Simulation summary

## Hf-substituted perovskite SrTiO<sub>3</sub> (1 Hf on Ti sites per 4 formula units), biaxially strained (001) film, ε = -1%, space group P1, pseudo-cubic frame with a ≤ b
LDA results
remark: not checked against measurements; functionals give different space groups; for one orientation of the dopants; the cell is polar, so this may be a frozen ferroelectric's response; omits the quantum motion that keeps real SrTiO3 non-polar; includes local shifts around the defects
ionic polarization calculated from formal charges: 8.4 μC cm⁻²

## a-Si<sub>3</sub>N<sub>4</sub> slab terminated by NH<sub>2</sub> (4.3 nm⁻²) and NH (4.3 nm⁻²), reaction Hhfac → hfac* + H* (by O-H scission, opening one of the surface's Si-N bonds; Hhfac = hexafluoroacetylacetone (enol)), A = 1.16 nm², P = 10 Pa
transition-state theory on optB88-vdW//r2SCAN+rVV10 results
remark: r2SCAN+rVV10 missed its lab check on sticking probabilities; its edge-sharing tetrahedra may be unusually reactive; one patch of a glass that a learned potential made; the product can fall back, so it assumes a further step that takes 1 s; the slab has a lower form; with estimated vibrations
log10(r<sub>net</sub> / s⁻¹) per site at 150 °C, competing reactions neglected: -3.4
log10(r<sub>net</sub> / s⁻¹) per site at 250 °C, competing reactions neglected: -5.4
log10(r<sub>net</sub> / s⁻¹) per site at 350 °C, competing reactions neglected: -6.7
log10(r<sub>net</sub> / s⁻¹) per site at 450 °C, competing reactions neglected: -7.7

## extra Cu atom in ordinary-density amorphous SiO<sub>2</sub> built by bond switching, net charge 0, mean of the cells
r2SCAN results
remark: the glass is a bond-switching model
Bader charge of Cu in the initial-state minimum before the hop: 0.11 e
N↑ − N↓ in the initial state of migration: 1 μB
nearest-neighbour distance of Cu in the initial state of migration: 2.22 Å
deformation energy of the glass, initial site of the hop: 0.06 eV

## gaseous InMe2(CH2SiMe3), name: dimethyl(trimethylsilylmethyl)indium
ωB97X-D3(BJ) results
zero-point vibrational energy: 5.686 eV

## a-Al<sub>2</sub>O<sub>3</sub> with a surface OH coverage of 7.2 per nm², reaction O-H* + RuCpEt(CO)2 → O-RuEt(CO)2* + CpH (RuCpEt(CO)2 = dicarbonyl(cyclopentadienyl)(ethyl)ruthenium), in-plane cell area 1.11 nm²
HSE06-D3(BJ)//r2SCAN+rVV10 results
remark: not checked against measurements; one patch of a glass that a learned potential made; the slab has a lower form
ΔE, separated reactants → adsorbed products: -0.24 eV
ΔE<sub>rxn</sub> (separated reactants → separated products): -0.18 eV
E<sub>des</sub> of the gaseous product: 0.05 eV

## CH<sub>2</sub>CH* dissociation to CH<sub>2</sub>C* + H* at the (111) surface of iridium
harmonic transition-state theory on RPBE//rev-vdW-DF2 results
log10(k<sub>f</sub>/s⁻¹) at 200 °C: 11.9
log10(k<sub>f</sub>/s⁻¹) at 300 °C: 12.1
log10(k<sub>f</sub>/s⁻¹) at 400 °C: 12.3
log₁₀(k_−1/s⁻¹), reverse step, per site with θ = 1 for each reacting adsorbate, T = 300 °C: 7.4

## Ti(N(CH3)2)3Cp adsorbed on Si/Ti-terminated C54-TiSi2(131) (axes a < b < c)
rev-vdW-DF2 results
remark: this method missed its lab check; some starts fell apart, so it may be short-lived
E<sub>form</sub> vs. Ti(N(CH<sub>3</sub>)<sub>2</sub>)3Cp(g): -2.07 eV
formation energy relative to Ti(s), CH<sub>4</sub>(g), NH<sub>3</sub>(g) and H<sub>2</sub>(g): 7.29 eV

## β-gallium(III) oxide, S substitutional on O (SO), Wyckoff position 4i, 3-fold coordinated by Ga, average bond length 1.91 Å
r2SCAN results
nearest-neighbour S–O distance, charge state +6: 1.53 Å
displacement of S from the lattice site in charge state +6: 1.73 Å
nearest-neighbour S–O distance, charge state +2: 1.68 Å
displacement of S from the lattice site in charge state +2: 0.70 Å
nearest-neighbour S–Ga distance, charge state 0: 2.18 Å
displacement of S from the lattice site in charge state 0: 0.44 Å

## gas-phase reaction CH2NH → HCN + H2
r2SCAN-D4//PBE0-D3(BJ) results
remark: the same calculation in ωB97M-V missed its lab check on main-group barriers
activation enthalpy ΔH‡ at 298 K, one step: 383.1 kJ mol⁻¹

## amorphous InGaZnO4 of low density (5.53 g/cm³), O atom (bonded to 2 Ga and 1 Zn at 1.83 to 2.06 Å), defect-free, quenched sample 8
r2SCAN with semicore states results
remark: such values missed their lab check; a learned potential made the glass
oxygen-17 quadrupolar coupling C_Q: 4.90 MHz

## α-quartz silica, C substitutional on O (CO), net spin moment: 2 μB for charge 0, 1 μB for charge -1
HISS results
mass-weighted structural difference ΔQ = (Σ m<sub>i</sub> ΔR_i²)^½ between charge states 0 and -1: 2.13 amu^½ Å
maximum displacement of any atom between the q = 0 and q = -1 geometries: 0.30 Å

## zinc blende Si<sub>0.5</sub>Ge<sub>0.5</sub>, S substitutional on Si (SSi), ordered alloy, total magnetic moment 1 μB for q = +1 and 0 μB for q = 0
DD-r2SCAN results
remark: such values missed their lab check
relaxation energy in charge state +1, from the equilibrium geometry of charge state 0: 0.03 eV
Huang–Rhys factor in charge state +1, starting from the geometry of charge state 0: 0.97
effective phonon frequency ħΩ for charge state +1 in the +1/0 configuration coordinate diagram: 28 meV
relaxation energy in charge state 0, from the equilibrium geometry of charge state +1: 0.03 eV
Huang–Rhys factor in charge state 0, starting from the geometry of charge state +1: 0.95
effective phonon frequency ħΩ for charge state 0 in the +1/0 configuration coordinate diagram: 28 meV